Computed values

SnGeO4 (Cmmm), (1 0 0) slab, d_slab = 6.5 Å by PBE+D3(BJ) => ionization energy 8.00 eV